Simulation summary

Crystal; Space group; Case; Functional; Remark; Result; observed
baddeleyite (O2Zr); -; (001) facet, thickness t = 10.3 Å; PBE; -; electron affinity (EA) 3.43 eV; O2Zr (phase not stated): electron affinity = 2.07 eV
(110)-oriented Ir2MgSi surface; Fm-3m, cubic; thickness t = 6.3 Å; optB88-vdW; -; mean density of states in a window of roughly ±0.2 eV centred on EF 0.533 states/eV per atom; -
chalcopyrite MgP2Si; -; -; r2SCAN+rVV10; -; "modulus of rigidity (Hill average) 36.88 GPa; Hill-averaged Young's modulus 95.94 GPa; C11 130.7 GPa; C12 55.42 GPa; C13 67.93 GPa; C33 87.93 GPa"; -
rokühnite (Cl2FeH4O2); -; neutral V_H, 36-atom simulation cell; PBE; -; "average nearest-neighbor outward relaxation at the defect site 0.085 Å; largest atomic shift in the host crystal 0.268 Å"; -
(11-20)-oriented AlAsCa surface; P3m1, trigonal; thickness t = 5.9 Å; r2SCAN; -; VBM depth below vacuum 3.96 eV; -
Al3PSb2; Imm2; -; PBE+D3(BJ); -; "theoretical largest Eg near the Fermi energy 0.869 eV; theoretical E_LUMO − E_HOMO 0.869 eV"; -
S7Sn3TeTi; R3m, rhombohedral; neutral V_S (site 3 of 3), 24-atom simulation cell; PBE; doubtful; "total magnetization of the cell 0.284 μ_B; highest spin moment of any atom 0.062 μ_B"; -
Ag4CsK3Te8Ti2; Amm2, orthorhombic; -; PET-OMat-S+D3(BJ) (machine-learned potential); -; atomic volume 32.1 A^3/atom; -